a Si vacancy with added 4 H near the interface of SiO2 on Si(001) (model 3) (depth in Si = 3.4 Å, relative to interface 1) was studied in DFT-HSE06 (remark: one site in one model; includes a wider rearrangement of the stack; not checked against measurements), where its binding energy (positive if bound) relative to 4 separate atoms of interstitial H 8.3 Å into the Si (Fermi level at the CBM of Si) equals 7.63 eV.